Q: What does HSE06 give for tetragonal BaMgO2 (P4/nmm)?
A: The a-axis length is 3.928 angstrom, the cell length c is 7.792 angstrom, the volumetric mass density is 5.348 g/cm³, the mean nearest-neighbour (NN) spacing is 2.186 angstrom and the separation of the closest pair of atoms is 2.029 angstrom.